DFT results

BEEF-vdW gives CdTiBr6 (space group R-3) an average volume per atom of 30 Å^3/atom.
GGA-PBEsol gives CaPtSn (space group P4/nmm) an average volume per atom of 24 Å^3/atom.